{"formula": "low-density amorphous InGaZnO4 (5.24 g/cm³)", "case": "O atom (bonded to 1 In, 2 Ga and 1 Zn; 2.87 Å from the defect) at an O vacancy holding one H (charge -1; as H on metal; the missing O was bonded to 2 In and 1 Ga; nearest metals In at 1.6 Å, In at 2.0 Å, In at 2.9 Å, In at 3.5 Å and Ga at 3.5 Å)", "xc": "LAK on r²SCAN geometries", "remark": "such values missed their lab check; a learned potential made the glass; metals trap two of the electrons, and in HSE06 such forms are almost never as stable as charge +1; the sign means little, as η is near 1", "electric quadrupole coupling constant C_Q of the O-17 nucleus [MHz]": 2.58}